With PBEsol, we obtain for Cs3F2Br [P-3m1] (-3% biaxial strain in the (10-10) plane) (remark: without LO-TO splitting) a highest Γ-point phonon frequency of 201 1/cm.
With r2SCAN, we obtain for Cs2K2OI2 [I4/mmm] (remark: without LO-TO splitting) a highest Γ-point phonon frequency of 263 1/cm.
Calculations on LaPd2Ag3 [P6/mmm] with HSE03+SOC yield a density of electronic states g(E) within roughly 0.2 eV on either side of the Fermi level of 0.317 states/eV per atom.
With HSE06, we obtain for MnPt2 [Immm] (remark: not the ground state) a minimum optical phonon frequency ω_min at the Γ point (imaginary modes negative) of 80.95 1/cm.